First-principles data

| Compound | Space group | System | Method | Remark | Formation energy [eV atom⁻¹] | expt. |
|---|---|---|---|---|---|---|
| Zn2GaAl3O8 | R-3m | - | DFT-PBE | doubtful: it includes the strain energy of another functional's geometry | -2.36 | - |
| intermetallic AuInSn2 | #123 | - | DFT-PBEsol | - | -0.07 | - |
| chalcopyrite MgSiN2 | - | - | DFT (LDA) | doubtful: it includes the strain energy of another functional's geometry | -1.64 | - |
| Nb2Ta2SeS3Te4 | - | atomically thin sheet | DFT-PBE | - | -0.72 | - |
| Sc2AlN3 (scandium aluminum nitride) | #12 | - | DFT-PBE | doubtful: it includes the strain energy of another functional's geometry | -1.54 | - |
| TiHfSrBaO6 | #25 | - | revPBE | doubtful: it includes the strain energy of another functional's geometry | -3.00 | - |
| Fe3Co2Ni | P4/mmm | - | DFT-PBE | - | -0.01 | - |
| NiCo3SiGe | #6 | - | SevenNet-0 (machine-learned potential) | - | -0.37 | - |
| intermetallic LaAlRu | #74 | - | PET-OMat-S (machine-learned potential) | - | -0.43 | - |
| V2RuCoSi2 (vanadium ruthenium cobalt silicide) | #31 | - | DFT-PBE | - | -0.51 | - |
| WS2 | P63/mmc | sheet, 1 layer | DFT-r2SCAN | doubtful: it includes the strain energy of another functional's geometry | -0.90 | - |
| Ti2ZrHfGe4Si4 | #5 | - | DFT-PBE | - | -0.46 | - |
| WMoSi4 | C2/m | - | DFT-PBE | doubtful: it includes the strain energy of another functional's geometry | -0.38 | - |
| TiSi (titanium silicide) | #65 | - | DFT-PBE | - | -0.53 | TiSi (Pnma): formation enthalpy = -39.2 kcal/mol (298 K) |
| CdZn5S2Se4 | #146 | - | DFT-PBEsol | - | -0.67 | - |
| Sn3ZrSe7S | #8 | - | DFT (LDA) | - | -0.56 | - |
| Au2Ag5PdIn2 | Pm | - | SevenNet-l3i5 (machine-learned potential) | - | -0.04 | - |
| beta-TiAl2O5 | #63 | - | DFT (LDA) | - | -3.37 | formation enthalpy = -2625.5 kJ/mol (298 K) |
| ordered Hf0.5Zr0.5S3 | #6 | - | PBE+D3(BJ) | - | -1.38 | - |
| ordered PtGe0.5Si0.5 | #26 | - | DFT-PBEsol | - | -0.61 | - |
| In4AlN2Sb3 | R3m | - | PET-MAD-S 1.6 (machine-learned potential) | - | 0.14 | - |
| Ti3VO8 (titanium vanadium oxide) | #21 | - | DFT-r2SCAN | doubtful: it includes the strain energy of another functional's geometry | -3.13 | - |
| NaLi3AgCl3Br2 | Imm2 | - | DFT-PBEsol | - | -1.48 | - |
| BaSeO3 | #11 | - | DFT-PBEsol | - | -1.95 | formation enthalpy = -1036.7 kJ/mol (powder, 298 K, solution calorimetry) |